r²SCAN shifted to the HSE06 gap run on CsAlSiO4 (Pna2_1, #33) finished: refractive index extrapolated to infinite wavelength = 1.58, high-frequency dielectric constant = 2.48, index of refraction at 589 nm = 1.59, optical birefringence (λ → ∞) = 0.007, birefringence at 589 nm = 0.007, Vd = 71 [experiment: CsAlSiO4 (phase not stated): refractive index 1.574 (at 589 nm)]